First-principles data

r2SCAN gives Zr₃SrN₄ (R3̄m) an incompressibility of 205 GPa.

r2SCAN gives La4N2S3 (Pnnm) an incompressibility of 58 GPa.

r2SCAN+U predicts that clinopyroxene FeNaGe₂O₆ has an incompressibility of 90 GPa.

r2SCAN gives Al₄Ni₁₅Mn (P4/mmm) an incompressibility of 198 GPa.

r2SCAN gives AlHf₂ (I4/mcm) an incompressibility of 116 GPa.

r2SCAN predicts that ZrAuInGa (Pmmm) has an incompressibility of 116 GPa.

r2SCAN predicts that Ni₄SrSb₁₂ (Im3̄) has an incompressibility of 77 GPa.

r2SCAN predicts that PtSr₃O₆ (R3̄) has an incompressibility of 96 GPa.

r2SCAN gives CuRu₄Hf₅ (P4/mmm) an incompressibility of 189 GPa.

r2SCAN gives AuSrP (P6₃/mmc) an incompressibility of 71 GPa.

r2SCAN gives Al₃Rh₂MnTi₃ (P6̄2m) an incompressibility of 168 GPa.

r2SCAN predicts that ZnRuNi₂N (P4/mmm) has an incompressibility of 232 GPa.

r2SCAN gives TmPb₂SbO₆ (C2/m) an incompressibility of 151 GPa.

r2SCAN gives Ni3PtSi4 (Pm) an incompressibility of 183 GPa.

r2SCAN gives SrCe2PN5 (I4/mcm) an incompressibility of 158 GPa.

r2SCAN+rVV10 predicts that Ag₂BaGeTe₃Se (P1) has an incompressibility of 29 GPa.

r2SCAN gives NbHfY₂N₄ (P2/m) an incompressibility of 230 GPa.

r2SCAN gives Al₃Au₂IrZr₂Hf (Amm2) an incompressibility of 156 GPa.

r2SCAN predicts that AgNi₃N (Pm3̄m) has an incompressibility of 207 GPa.

r2SCAN gives Al₂In₂Ba₃ (C2/m) an incompressibility of 28 GPa.

r2SCAN gives Pu2Zn17 (R-3m) an incompressibility of 91 GPa.

r2SCAN+rVV10 gives C₃H₁₀Br₃NSn (P2₁) an incompressibility of 11 GPa.

r2SCAN predicts that Au₂Cu₂PtPd₂ (C2/m) has an incompressibility of 177 GPa.

r2SCAN predicts that Ti3SiCN (P-3m1) has an incompressibility of 206 GPa.